Q: What does r²SCAN+U give for La$_{3}$UO$_{7}$ (Cmcm)?
A: The electron effective mass m$_{n}$* (density of states) is 7.2 m_0, the conduction-band effective DOS at 300 K is 4.8e+20 per cm³, the spacing of the two lowest conduction bands in the spin channel of the CBM is 0.00 eV, the separation between the spin-up and spin-down conduction band minima is 0.14 eV, the hole effective mass is 38 m_0 and the valence-band density-of-states effective mass is 14 m_0.

Task: estimate the r2SCAN result for Rb$_{3}$Rh$_{2}$IrSe$_{6}$ (C2/m).
Answer: electron effective mass m$_{n}$* (density of states) 1.3 m_0, conduction-band effective DOS at 300 K 3.6e+19 per cm³, energy difference between the first and second conduction bands 0.25 eV, hole effective mass 1.1 m_0, valence-band density-of-states effective mass 4.5 m_0 and valence band effective density of states N$_{v}$ at 300 K 2.4e+20 per cm³

Q: What does r²SCAN+rVV10 give for GdFe(CN)$_{6}$·4H$_{2}$O (Cmcm)?
A: The mean Gd spin moment together with the spin it induces in its surroundings is 7 Bohr magnetons and the mean Fe spin moment together with the spin it induces in its surroundings is 1 Bohr magnetons.

Task: estimate the r²SCAN+SOC result for In$_{2}$O$_{3}$ (R$\bar{3}$).
Answer: spin-splitting energy ΔE (VB) 0.00 meV, coefficient α of the SOC-induced valence-band spin splitting 0.00 eV Å, magnitude of the conduction-band spin splitting 0.00 meV and spin-splitting strength α in the conduction band 0.00 eV Å

Q: What does r2SCAN give for ZrTa$_{3}$V$_{8}$ (P3m1)?
A: The C11 is 239 GPa, the C12 is 176 GPa, the C13 is 159 GPa, the C33 is 255 GPa, the C44 is 29.2 GPa and the C14 is 0.9 GPa.

Q: What does r2SCAN give for La$_{2}$IrGa$_{8}$ (P4/mmm)?
A: The reflectivity (450 nm) is 63 %, the reflectivity (550 nm) is 64 %, the reflectivity (633 nm) is 63 % and the reflectivity (650 nm) is 63 %.

Q: What does r2SCAN give for BeInF$_{3}$ (Pnma)?
A: The Be–F nearest-neighbor distance is 1.51 Å and the In–F nearest-neighbor distance is 2.74 Å.

Task: estimate the r²SCAN+rVV10 result for Cu$_{2}$C$_{4}$N$_{2}$H$_{3}$SCl (P$\bar{1}$).
Answer: C–H nearest-neighbor distance 1.08 Å, C–N nearest-neighbor distance 1.34 Å, C–S nearest-neighbor distance 1.74 Å, Cu–N nearest-neighbor distance 1.94 Å and Cu–Cl nearest-neighbor distance 2.48 Å

Q: What does r2SCAN give for MgMn$_{2}$Ni$_{9}$ (P4/mmm)?
A: The bare conduction-electron plasma energy E$_{p}$ is 4.74 eV, the minimum unscreened plasma energy over polarizations is 4.48 eV, the lowest bulk plasmon energy is 10.93 eV, the Q$_{LSP}$ (−ε′/ε″) at 633 nm is 0.06, the solar absorptivity of the opaque material is 36 % and the visible light transmittance of a 10 nm film is 17 %.

Task: estimate the r2SCAN result for BaMg$_{2}$Ag (R3m).
Answer: E$_{form}$ -0.12 eV/atom

Q: What does r2SCAN give for SrIn (Pmma)?
A: The E$_{form}$ is -0.54 eV/atom.

Task: estimate the r²SCAN+rVV10 result for C5H15NO7P2 (P-1).
Answer: energy separation between the two highest valence bands 0.00 eV

Task: estimate the r2SCAN result for SrY2Ir2 (I4/mmm).
Answer: density of states at the Fermi level 0.33 per eV per atom

Q: What does r²SCAN+rVV10 shifted to the HSE06 gap give for Cs$_{2}$SnGeI$_{6}$ (Fm$\bar{3}$m)?
A: The linear absorption coefficient (direct transitions, 589 nm) is 29 per μm and the ideal solar cell efficiency for a 0.5 μm thick absorber with direct absorption only is 18.0 %.

Q: What does r2SCAN give for MnFe$_{2}$Ir$_{5}$ (Pbam)?
A: The Mn–Ir nearest-neighbor distance is 2.62 Å and the Fe–Ir nearest-neighbor distance is 2.64 Å.

Q: What does HSE06 give for UBr3Cl (C2/m)?
A: The calculated minimum direct band gap is 2.67 eV.